First-principles data

VMo₂Co₉ (P-3m1)
functional: PBEsol+SOC
remark: doubtful: it includes the strain energy of another functional's geometry
energy relative to the composition-weighted average of VCo₃ and MoCo₃ in their Pm-3m forms: -1.310 meV per atom